At the r²SCAN level, a (0 0 1)-oriented surface of orthorhombic SbSeO4F3 (P212121, orthorhombic) shows a r2SCAN Ead(NH3) of -1.70 eV.
According to r2SCAN+U, SrLaMnSbO6 (P21) has a heat of formation of -2.74 eV/atom.
At the r²SCAN level, a neutral vacancy on the N sublattice in orthorhombic Ti2YN2 (Immm, orthorhombic) shows a total magnetic moment difference (cell with one vacancy minus perfect cell) of 0.00 μ_B.
At the LDA level, tetragonal SnGa2Te (I-42d, tetragonal) shows a heat of formation of -0.10 eV/atom.